Simulation summary

Calculations on a Ga atom (bonded to 5 O; 3.36 Å from the defect) at an O vacancy (charge 0; the missing O was bonded to 1 In and 2 Ga; nearest metals Ga at 1.6 Å, In at 1.7 Å, Ga at 1.9 Å, Ga at 3.0 Å and Ga at 3.4 Å) in non-crystalline In-Ga oxide of metal composition In:Ga = 1:2 with DFT (r2SCAN) (remark: not checked against measurements; a learned potential made the glass; with the core hole its sign may differ) yield an initial-state Ga 1s binding energy relative to the average for gallium in the defect-free film of -0.30 eV and a Ga 1s BE shift (initial state only, same atom, defective minus pristine) of -0.14 eV. Calculations on a Ga atom (bonded to 4 O; 3.95 Å from the defect) at interstitial H (charge -1; as a hydroxyl; nearest metals Zn at 2.3 Å, Ga at 2.3 Å, In at 2.5 Å, Ga at 2.8 Å and Ga at 3.0 Å) in amorphous In-Ga-Zn oxide (In:Ga:Zn = 1:4:1) with DFT (r2SCAN) (remark: not checked against measurements; a learned potential made the glass; metals trap two of the electrons, and in HSE06 such forms are almost never as stable as charge +1; without the cell's charged background, about 0.2 eV higher per unit of positive charge; with the core hole its sign may differ) yield an initial-state Ga 1s binding energy relative to the average for gallium in the defect-free film of -0.07 eV and a Ga 1s BE shift (initial state only, same atom, defective minus pristine) of 0.02 eV. Calculations on a Ga atom (bonded to 5 O; 2.82 Å from the defect) at interstitial H (charge -1; as H on metal; nearest metals Ga at 1.5 Å, Ga at 2.5 Å, Ga at 2.8 Å, Ga at 2.9 Å and Ga at 2.9 Å) in non-crystalline Ga-Zn oxide of metal composition Ga:Zn = 5:1 with DFT (r2SCAN) (remark: not checked against measurements; a learned potential made the glass; usually not the lowest form at this charge; includes a lasting rearrangement of the glass; without the cell's charged background, about 0.2 eV higher per unit of positive charge; with the core hole its sign may differ) yield an initial-state Ga 1s binding energy relative to the average for gallium in the defect-free film of -0.16 eV and a Ga 1s BE shift (initial state only, same atom, defective minus pristine) of -0.15 eV. With DFT (r2SCAN), we obtain for a Ga atom (bonded to 4 O; 3.85 Å from the defect) at an O vacancy holding one H (charge +1; as H on metal; the missing O was bonded to 3 Ga; nearest metals Ga at 1.9 Å, Ga at 1.9 Å, Ga at 2.2 Å, Ga at 3.2 Å and Ga at 3.4 Å) in amorphous Ga2O3 (remark: not checked against measurements; a learned potential made the glass; without the cell's charged background, about 0.2 eV higher per unit of positive charge; with the core hole its sign may differ) an initial-state Ga 1s binding energy relative to the average for gallium in the defect-free film of -0.20 eV and a Ga 1s BE shift (initial state only, same atom, defective minus pristine) of -0.03 eV. With DFT (r2SCAN), we obtain for a Ga atom (bonded to 4 O; 2.85 Å from the defect) at interstitial H (charge -1; as a hydroxyl; nearest metals Ga at 2.4 Å, Ga at 2.4 Å, Ga at 2.6 Å, Ga at 2.9 Å and Ga at 3.0 Å) in non-crystalline Ga-Zn oxide of metal composition Ga:Zn = 2:1 (remark: not checked against measurements; a learned potential made the glass; metals trap two of the electrons; includes a lasting rearrangement of the glass; without the cell's charged background, about 0.2 eV higher per unit of positive charge; with the core hole its sign may differ) an initial-state Ga 1s binding energy relative to the average for gallium in the defect-free film of 0.33 eV and a Ga 1s BE shift (initial state only, same atom, defective minus pristine) of -0.29 eV. With DFT (r2SCAN), we obtain for a Ga atom (bonded to 5 O; 3.93 Å from the defect) at an O vacancy holding one H (charge +1; as H on metal; the missing O was bonded to 2 In and 2 Ga; nearest metals Ga at 1.8 Å, Ga at 2.1 Å, In at 2.5 Å, In at 2.6 Å and In at 3.6 Å) in a-In–Ga–Zn–O with cation ratio In:Ga:Zn = 3:2:1 (remark: not checked against measurements; a learned potential made the glass; without the cell's charged background, about 0.2 eV higher per unit of positive charge; with the core hole its sign may differ) an initial-state Ga 1s binding energy relative to the average for gallium in the defect-free film of -0.03 eV and a Ga 1s BE shift (initial state only, same atom, defective minus pristine) of 0.06 eV. Calculations on a Ga atom (neighbours O at 1.88, 1.90, 1.91 and 2.03 Å; H at 1.67 Å; nearest metal In at 2.94 Å; 1.67 Å from the defect) at an O vacancy with one H 2.1 Å away (charge -1; as H on metal; the missing O was bonded to 1 In and 2 Ga; the metals nearest to the vacant site are Ga at 1.4 Å, In at 1.7 Å, Ga at 2.5 Å, Ga at 3.4 Å and Ga at 3.4 Å) in non-crystalline In-Ga oxide of metal composition In:Ga = 1:1 with DFT (r2SCAN) (remark: not checked against measurements; a learned potential made the glass; the structure isn't a minimum in HSE06; metals trap two of the electrons, and in HSE06 such forms are almost never as stable as charge +1; without the cell's charged background, about 0.2 eV higher per unit of positive charge; with the core hole its sign may differ) yield an initial-state Ga 1s binding energy relative to the average for gallium in the defect-free film of -0.40 eV and a Ga 1s BE shift (initial state only, same atom, defective minus pristine) of -0.39 eV. Calculations on a Ga atom (bonded to 4 O; 3.71 Å from the defect) (the lower in shift of 2 such) at interstitial H (charge +1; as a hydroxyl; nearest metals Ga at 2.5 Å, Ga at 2.6 Å, In at 2.8 Å, Ga at 2.8 Å and In at 2.9 Å) in amorphous In-Ga oxide (In:Ga = 1:5) with DFT (r2SCAN) (remark: not checked against measurements; a learned potential made the glass; without the cell's charged background, about 0.2 eV higher per unit of positive charge; with the core hole its sign may differ) yield an initial-state Ga 1s binding energy relative to the average for gallium in the defect-free film of 0.07 eV and a Ga 1s BE shift (initial state only, same atom, defective minus pristine) of -0.07 eV. With DFT (r2SCAN), we obtain for a Ga atom (bonded to 4 O and 1 H; to 4 O without the defect; 1.76 Å from the defect) at an O vacancy with one H 3.7 Å away (charge -1; as H on metal; the missing O was bonded to 1 In, 1 Ga and 2 Zn; the metals nearest to the vacant site are Zn at 1.6 Å, In at 2.0 Å, In at 2.2 Å, Zn at 2.3 Å and Ga at 3.0 Å) in a-In–Ga–Zn–O with cation ratio In:Ga:Zn = 4:2:3 (remark: not checked against measurements; a learned potential made the glass; it may ionize in a larger cell; metals trap two of the electrons, and in HSE06 such forms are almost never as stable as charge +1; without the cell's charged background, about 0.2 eV higher per unit of positive charge; with the core hole its sign may differ) an initial-state Ga 1s binding energy relative to the average for gallium in the defect-free film of 0.17 eV and a Ga 1s BE shift (initial state only, same atom, defective minus pristine) of -0.13 eV. Calculations on a Ga atom (neighbours O at 1.84, 1.85, 1.90 and 1.91 Å; nearest metal In at 2.96 Å) in amorphous In-Ga-Zn oxide (In:Ga:Zn = 10:1:1) (defect-free, quenched sample 7) with DFT (r2SCAN) (remark: not checked against measurements; a learned potential made the glass) yield an initial-state Ga 1s binding energy relative to the average for gallium in the defect-free film of 0.14 eV. Calculations on a Ga atom (neighbours O at 1.81, 1.87 and 1.87 Å; H at 1.59 Å; nearest metal Zn at 2.93 Å; 1.59 Å from the defect) at an O vacancy holding one H (charge -1; as H on metal; the missing O was bonded to 2 Ga and 1 Zn; nearest metals Ga at 1.8 Å, Ga at 1.8 Å, Zn at 2.4 Å, Zn at 3.0 Å and Zn at 3.3 Å) in amorphous Ga-Zn oxide (Ga:Zn = 1:1) with DFT (r2SCAN) (remark: not checked against measurements; a learned potential made the glass; metals trap two of the electrons; without the cell's charged background, about 0.2 eV higher per unit of positive charge; with the core hole its sign may differ) yield an initial-state Ga 1s binding energy relative to the average for gallium in the defect-free film of -0.33 eV and a Ga 1s BE shift (initial state only, same atom, defective minus pristine) of 0.01 eV. Calculations on a Ga atom (bonded to 4 O; 3.66 Å from the defect) at an O vacancy (charge +2; the missing O was bonded to 1 In and 2 Ga; nearest metals Ga at 2.1 Å, Ga at 2.2 Å, In at 2.3 Å, Ga at 3.2 Å and In at 3.5 Å) in non-crystalline In-Ga oxide of metal composition In:Ga = 2:1 with DFT (r2SCAN) (remark: not checked against measurements; a learned potential made the glass; without the cell's charged background, about 0.2 eV higher per unit of positive charge; with the core hole its sign may differ) yield an initial-state Ga 1s binding energy relative to the average for gallium in the defect-free film of 0.36 eV and a Ga 1s BE shift (initial state only, same atom, defective minus pristine) of -0.03 eV. Calculations on a Ga atom (bonded to 5 O; to 4 O without the defect; 2.92 Å from the defect) at an O vacancy (charge +2; the missing O was bonded to 2 Ga and 1 Zn; nearest metals Ga at 2.0 Å, Zn at 2.2 Å, Ga at 2.2 Å, Ga at 2.9 Å and Ga at 2.9 Å) in a-In–Ga–Zn–O with cation ratio In:Ga:Zn = 1:3:2 with DFT (r2SCAN) (remark: not checked against measurements; a learned potential made the glass; without the cell's charged background, about 0.2 eV higher per unit of positive charge; with the core hole its sign may differ) yield an initial-state Ga 1s binding energy relative to the average for gallium in the defect-free film of 0.46 eV and a Ga 1s BE shift (initial state only, same atom, defective minus pristine) of 0.39 eV. With DFT (r2SCAN), we obtain for a Ga atom (bonded to 4 O; 2.35 Å from the defect) at two interstitial H from a split H2 (charge 0; as one H on metal and a hydroxyl; the metals nearest to either H are Zn at 1.6 Å, Zn at 1.9 Å, Ga at 2.3 Å, Zn at 2.5 Å and In at 2.7 Å) in amorphous In-Ga-Zn oxide (In:Ga:Zn = 3:1:2) (remark: not checked against measurements; a learned potential made the glass; includes a lasting rearrangement of the glass; with the core hole its sign may differ) an initial-state Ga 1s binding energy relative to the average for gallium in the defect-free film of 0.59 eV and a Ga 1s BE shift (initial state only, same atom, defective minus pristine) of 0.55 eV. With DFT (r2SCAN), we obtain for a Ga atom (bonded to 4 O; 3.78 Å from the defect) at an O vacancy holding one H (charge +1; as H on metal; the missing O was bonded to 3 Ga; nearest metals Ga at 1.8 Å, Ga at 1.9 Å, Ga at 2.5 Å, Zn at 3.4 Å and Zn at 3.6 Å) in non-crystalline Ga-Zn oxide of metal composition Ga:Zn = 1:2 (remark: not checked against measurements; a learned potential made the glass; includes a lasting rearrangement of the glass; without the cell's charged background, about 0.2 eV higher per unit of positive charge; with the core hole its sign may differ) an initial-state Ga 1s binding energy relative to the average for gallium in the defect-free film of 0.21 eV and a Ga 1s BE shift (initial state only, same atom, defective minus pristine) of 0.25 eV. Calculations on a Ga atom (bonded to 4 O; 3.81 Å from the defect) at interstitial H (charge +1; as a hydroxyl; nearest metals Ga at 2.4 Å, In at 2.5 Å, Ga at 2.5 Å, Ga at 2.8 Å and Ga at 3.0 Å) in amorphous In-Ga-Zn oxide (In:Ga:Zn = 2:3:1) with DFT (r2SCAN) (remark: not checked against measurements; a learned potential made the glass; includes a lasting rearrangement of the glass; without the cell's charged background, about 0.2 eV higher per unit of positive charge; with the core hole its sign may differ) yield an initial-state Ga 1s binding energy relative to the average for gallium in the defect-free film of -0.32 eV and a Ga 1s BE shift (initial state only, same atom, defective minus pristine) of -0.08 eV.